Simulation summary

compound & symmetry & case & functional & result \\
\hline
tetragonal Ta$_{8}$InBi & I4mm & - & r2SCAN+rVV10 & atomic volume 19.9 Å3/atom \\
orthorhombic Sc$_{2}$Zr$_{3}$In$_{10}$Pb$_{5}$ & F222 & - & r2SCAN meta-GGA & compression modulus 69 GPa \\
MgMo9Zn7Al18Ge & P1 & (302) surface & r2SCAN meta-GGA & surface energy per unit area 1.75 J m⁻² \\
tetragonal Ni$_{2}$Pd$_{4}$Pt$_{3}$ & I4/mmm & (107) face & r2SCAN meta-GGA & surface energy per unit area 1.75 J m⁻² \\
tetragonal V$_{16}$Si$_{16}$As$_{15}$Te & P4mm & - & r2SCAN meta-GGA & atomic volume 14.4 Å3/atom \\
monoclinic BiNiFeSbS$_{2}$ & P2$_{1}$ & (110) face & r2SCAN+rVV10 & surface energy per unit area 0.83 J m⁻² \\
monoclinic Rb$_{2}$NaLiSr$_{4}$I$_{12}$ & C2/m & - & r2SCAN+rVV10 & modulus of elasticity in shear 5 GPa; E-modulus 13 GPa \\
hexagonal Ta$_{3}$Au$_{2}$C$_{2}$ & P6$_{3}$/mmc & - & r2SCAN meta-GGA & modulus of elasticity in shear 71 GPa; E-modulus 193 GPa \\